{"compound": "Al3PAs2", "space_group": "Imm2", "method": "rSCAN", "calculated widest band gap in the vicinity of the Fermi level [eV]": 1.767, "calculated energy separation between the highest filled and lowest empty states [eV]": 1.767}
{"compound": "BaC₂N₂S₂", "space_group": "C2/c", "method": "PBEsol", "calculated widest band gap in the vicinity of the Fermi level [eV]": 3.821, "calculated energy separation between the highest filled and lowest empty states [eV]": 3.821}
{"compound": "O3-sodium cobalt oxide", "system": "neutral V_O, 28-atom cell", "method": "HSE06", "calculated widest band gap in the vicinity of the Fermi level [eV]": 2.501, "calculated energy separation between the highest filled and lowest empty states [eV]": 2.501}
{"compound": "YScAl₄N₆", "space_group": "Cm", "system": "C_N (site 2 of 4), 1 in 18", "method": "PBE", "calculated widest band gap in the vicinity of the Fermi level [eV]": 1.603, "calculated energy separation between the highest filled and lowest empty states [eV]": 0.602}